DFT results

- ordered Zr0.5Ti0.5S2 in P2/m, monoclinic: r2SCAN+D4 crystal density 3.47 g/cm^3, energy relative to the most stable decomposition products 24 meV/atom
- Ba2Cu2Se in R-3m, rhombohedral: r2SCAN crystal density 5.43 g/cm^3, energy relative to the most stable decomposition products 93 meV/atom, cohesive energy (E_coh) 3.76 eV atom⁻¹, Fermi-level density of states 0.35 per eV per atom
- SbI3Cl8 in P-1, triclinic: r2SCAN+D4 crystal density 3.39 g/cm^3, energy relative to the most stable decomposition products -14 meV/atom
- rubidium tin bromide in Pnma, orthorhombic: r2SCAN+rVV10 crystal density 4.12 g/cm^3, energy relative to the most stable decomposition products 23 meV/atom, cohesive energy (E_coh) 3.06 eV atom⁻¹
- Ba2CaF6 in P-3m1, trigonal: r2SCAN crystal density 4.48 g/cm^3, energy relative to the most stable decomposition products 49 meV/atom, cohesive energy (E_coh) 5.43 eV atom⁻¹
- CdPb3 in Pm-3m, cubic: r2SCAN crystal density 10.39 g/cm^3, Fermi-level density of states 0.368 per eV per atom
- Ba2TiNbO5S in P4mm, tetragonal: r2SCAN crystal density 5.67 g/cm^3, energy relative to the most stable decomposition products 106 meV/atom, cohesive energy (E_coh) 6.19 eV atom⁻¹, Fermi-level density of states 0.16 per eV per atom
- chalcopyrite copper gallium selenide: r2SCAN crystal density 5.53 g/cm^3, energy relative to the most stable decomposition products -42 meV/atom, cohesive energy (E_coh) 3.52 eV atom⁻¹ [experiment: density = 5.57 g/cm³ (chalcopyrite, 298 K), cohesive energy = 3.456 eV per atom (heat of atomization)]
- Tl3In2Cl7 in P1, triclinic: optB86b-vdW crystal density 4.99 g/cm^3
- ScAuGe in P-6m2: BEEF-vdW crystal density 9.04 g/cm^3, Fermi-level density of states 0.22 per eV per atom
- CsRh3PbS2 in R-3m, rhombohedral: PBEsol crystal density 6.55 g/cm^3, Fermi-level density of states 0.68 per eV per atom
- RbH2IBr2 in Cm, monoclinic: r2SCAN+rVV10 crystal density 3.41 g/cm^3, energy relative to the most stable decomposition products 23 meV/atom, cohesive energy (E_coh) 2.41 eV atom⁻¹